Simulation summary

Measurements on CaAl2 (Fd-3m) find a bulk modulus of 47 GPa. DFT-PBE gives CaAl2 (space group P6/mmm, hexagonal) (input structure in space group P6/mmm) a bulk elastic modulus of 46 GPa.
revPBE+D3(BJ) predicts that Cd2HgSeTe2 (space group P3m1, trigonal) (remark: without LO-TO splitting) has a highest optical phonon frequency at Γ of 181 cm-1.
GLLB-SC gives inverse spinel Cd2SnO4 (space group Imma, orthorhombic) a computed Eg^dir of 1.913 eV.
HSE06@PBE predicts that LaBiAl2O6 (space group R32, rhombohedral) (+2% (0001) biaxial strain) has a computed E_gap of 3.80 eV.